Computed values

At the Kwant, on bands from HSE06 with spin-orbit coupling level, chalcopyrite BeSiAs2 [I-42d] shows a peak forward tunneling current density of -3.9 log₁₀ of A/cm², an area-specific tunnel resistance at V = 0 of 1.9 log₁₀ of Ω cm² and a tunnelling current at a reverse bias of 0.3 V of -0.8 log₁₀ of A/cm².